DFT results

Calculations on Ag2 I4 Te1 [No. 87] with r2SCAN yield an average volume per atom of 37.3 Å³ per atom.
Calculations on Bi1 Br1 Cl1 O4 Sb1 Sr2 [No. 6] with MACE-MPA-0 (machine-learned potential) yield an average volume per atom of 22.7 Å³ per atom.